Simulation summary

Formula  Symmetry  Case  Theory  Result
GaSb  -  (110) film, about 11 Å thick, with Bi for the outermost Sb  PBE  average nearest-neighbour interatomic distance 2.686 Å; out-of-plane distance between the outermost atoms 9.532 Å; distance from a substituted site to the nearest host atom in the film 2.726 Å
Hf2S  P63/mmc  (10-10) surface, 8.8 Å film  PBE  average nearest-neighbour interatomic distance 2.575 Å; vertical distance between the film's topmost and bottommost nuclei 7.561 Å; shortest nearest-neighbor distance 2.526 Å
(11-20)-oriented In5NAs4 surface  R3m, rhombohedral  film 6.3 angstroms in thickness  PBE  average nearest-neighbour interatomic distance 2.508 Å; vertical distance between the film's topmost and bottommost nuclei 4.946 Å; shortest nearest-neighbor distance 2.104 Å
BeCl2  P-3m1, trigonal  2D sheet, 2-layer slab  PBE+D3(BJ)  average nearest-neighbour interatomic distance 2.250 Å; out-of-plane distance between the outermost atoms 8.285 Å
(110)-oriented FePtNi2 surface  Pmmm, orthorhombic  film 8.5 angstroms in thickness  PBE  average nearest-neighbour interatomic distance 2.514 Å; vertical distance between the film's topmost and bottommost nuclei 6.444 Å; shortest nearest-neighbor distance 2.480 Å
VAsO5  P-1  sheet, 2 layers  PBE+D3(BJ)  average nearest-neighbour interatomic distance 1.678 Å; out-of-plane distance between the outermost atoms 10.16 Å; average layer-to-layer distance 5.776 Å
(10-10)-oriented ZrN surface  P63/mmc, hexagonal  film 11.0 angstroms in thickness  PBEsol  average nearest-neighbour interatomic distance 2.236 Å; vertical distance between the film's topmost and bottommost nuclei 9.617 Å; shortest nearest-neighbor distance 2.191 Å
(001)-oriented C54 TiSi2 surface  -  film 4.2 angstroms in thickness  PBEsol  average nearest-neighbour interatomic distance 2.466 Å; vertical distance between the film's topmost and bottommost nuclei 2.200 Å; shortest nearest-neighbor distance 2.438 Å
(0001)-oriented quartz-type GeO2 surface  -  film 11.4 angstroms in thickness  PBEsol  average nearest-neighbour interatomic distance 1.744 Å; vertical distance between the film's topmost and bottommost nuclei 8.774 Å; shortest nearest-neighbor distance 1.737 Å
(110)-oriented CoGe surface  Pm-3m, cubic  film 12.2 angstroms in thickness  PBEsol  average nearest-neighbour interatomic distance 2.425 Å; vertical distance between the film's topmost and bottommost nuclei 10.48 Å; shortest nearest-neighbor distance 2.339 Å
(110)-oriented zincblende GaAs surface  F-43m, cubic  film 12.2 angstroms in thickness  PBE  average nearest-neighbour interatomic distance 2.474 Å; vertical distance between the film's topmost and bottommost nuclei 10.66 Å; shortest nearest-neighbor distance 2.457 Å
(100)-oriented TiSiO4 surface  C2/m, monoclinic  film 13.3 angstroms in thickness  r2SCAN  average nearest-neighbour interatomic distance 1.792 Å; vertical distance between the film's topmost and bottommost nuclei 11.95 Å; shortest nearest-neighbor distance 1.663 Å
(001)-oriented MoGe surface  P213, cubic  film 4.9 angstroms in thickness  PBEsol  average nearest-neighbour interatomic distance 2.477 Å; vertical distance between the film's topmost and bottommost nuclei 3.124 Å; shortest nearest-neighbor distance 2.410 Å
CoFe  -  thin film exposing the (110) face, ~10 Å thick, outermost Fe replaced by Ti  PBE  average nearest-neighbour interatomic distance 2.428 Å; out-of-plane distance between the outermost atoms 8.501 Å; distance from a substituted site to the nearest host atom in the film 2.490 Å
(110)-oriented bcc Nb surface  -  film 9.3 angstroms in thickness  PBE  average nearest-neighbour interatomic distance 2.761 Å; vertical distance between the film's topmost and bottommost nuclei 6.793 Å; shortest nearest-neighbor distance 2.761 Å
(110)-oriented VNiSi surface  F-43m, cubic  film 5.8 angstroms in thickness  PBE  average nearest-neighbour interatomic distance 2.317 Å; vertical distance between the film's topmost and bottommost nuclei 3.956 Å; shortest nearest-neighbor distance 2.290 Å
(010)-oriented CoPtGeSi surface  Pmc21, orthorhombic  film 18.1 angstroms in thickness  r2SCAN  average nearest-neighbour interatomic distance 2.303 Å; vertical distance between the film's topmost and bottommost nuclei 16.66 Å; shortest nearest-neighbor distance 2.252 Å
MnCoAl2  P4/mmm  (110) surface, 4.0 Å film  PBEsol  average nearest-neighbour interatomic distance 2.451 Å; vertical distance between the film's topmost and bottommost nuclei 2.184 Å; shortest nearest-neighbor distance 2.409 Å
wurtzite MgTe  P63mc  (10-10) surface, 8.0 Å film  PBE  average nearest-neighbour interatomic distance 2.739 Å; vertical distance between the film's topmost and bottommost nuclei 5.859 Å; shortest nearest-neighbor distance 2.694 Å
(010)-oriented HfNbN2 surface  C2/m, monoclinic  film 7.7 angstroms in thickness  PBE  average nearest-neighbour interatomic distance 2.126 Å; vertical distance between the film's topmost and bottommost nuclei 6.116 Å; shortest nearest-neighbor distance 1.984 Å
(100)-oriented Ag3Al surface  Pmmn, orthorhombic  film 6.9 angstroms in thickness  r2SCAN  average nearest-neighbour interatomic distance 2.825 Å; vertical distance between the film's topmost and bottommost nuclei 4.732 Å; shortest nearest-neighbor distance 2.800 Å
(100)-oriented PdSe2 surface  Pa-3, cubic  film 9.3 angstroms in thickness  PBEsol  average nearest-neighbour interatomic distance 2.451 Å; vertical distance between the film's topmost and bottommost nuclei 7.705 Å; shortest nearest-neighbor distance 2.387 Å
(110)-oriented Nb4V2C3 surface  C2/m, monoclinic  film 6.0 angstroms in thickness  PBE  average nearest-neighbour interatomic distance 2.061 Å; vertical distance between the film's topmost and bottommost nuclei 5.248 Å; shortest nearest-neighbor distance 1.985 Å
NbSSe  P63mc, hexagonal  2D sheet, 1 ML  PBE+D3(BJ)  average nearest-neighbour interatomic distance 2.510 Å; out-of-plane distance between the outermost atoms 3.243 Å; a-axis lattice constant 3.371 Å
FeSb2  Pnnm  (010) surface, 16.3 Å film  PBE  average nearest-neighbour interatomic distance 2.566 Å; vertical distance between the film's topmost and bottommost nuclei 15.09 Å; shortest nearest-neighbor distance 2.547 Å
CoAl5  -  thin film exposing the (001) face, ~13 Å slab cut parallel to {111} of the cubic parent structure, with Fe occupying the outermost Al sites  PBEsol  average nearest-neighbour interatomic distance 2.456 Å; out-of-plane distance between the outermost atoms 10.63 Å; distance from a substituted site to the nearest host atom in the film 2.420 Å
TiMo  -  thin film exposing the (001) face, ~10 Å slab cut parallel to {211} of the cubic parent structure, with Nb occupying the outermost Ti sites  PBE  average nearest-neighbour interatomic distance 2.619 Å; out-of-plane distance between the outermost atoms 8.672 Å; distance from a substituted site to the nearest host atom in the film 2.538 Å
(100)-oriented In2GaNAs2 surface  Imm2, orthorhombic  film 3.9 angstroms in thickness  PBE  average nearest-neighbour interatomic distance 2.154 Å; vertical distance between the film's topmost and bottommost nuclei 3.029 Å; shortest nearest-neighbor distance 1.857 Å
(010)-oriented Ta2O5 surface  Pmmn, orthorhombic  film 13.1 angstroms in thickness  PBE  average nearest-neighbour interatomic distance 1.930 Å; vertical distance between the film's topmost and bottommost nuclei 11.07 Å; shortest nearest-neighbor distance 1.890 Å
(010)-oriented MgCdZn2O4 surface  Amm2, orthorhombic  film 8.0 angstroms in thickness  PBE  average nearest-neighbour interatomic distance 1.863 Å; vertical distance between the film's topmost and bottommost nuclei 8.143 Å; shortest nearest-neighbor distance 1.773 Å
SrF2  Pnma  (001) surface, 3.7 Å film  PBEsol  average nearest-neighbour interatomic distance 2.361 Å; vertical distance between the film's topmost and bottommost nuclei 2.286 Å; shortest nearest-neighbor distance 2.354 Å
Sb  -  (10-11) film, about 11 Å thick, with Sn for the outermost Sb  PBE  average nearest-neighbour interatomic distance 2.934 Å; out-of-plane distance between the outermost atoms 9.140 Å; distance from a substituted site to the nearest host atom in the film 2.939 Å